Computed values

We ran r2SCAN+U+rVV10 on the (001) surface of MnInF3 (P-1) (ending in In over F, from the bulk band edges) and found that its ionization potential is 4.54 eV.
When a (0 1 1)-oriented C<sub>8</sub>H<sub>12</sub>Cu<sub>2</sub>O<sub>8</sub>P<sub>2</sub> surface (P2<sub>1</sub>/c, no. 14) (top layer a half layer of H, then 3 H, from the bulk band edges) is calculated with HSE06 hybrid DFT, the ionization potential is 6.44 eV.
We ran HSE06 hybrid DFT on the (010) surface of Na2VO(P2O7) (P21/c) (ending in O over Na, from the bulk band edges) and found that its ionization potential is 6.69 eV.
We ran HSE06 hybrid DFT on the (010) surface of Tl2Zn(SO4)2·6H2O (P21/c) (ending in O over H, from the bulk band edges) and found that its ionization potential is 7.43 eV.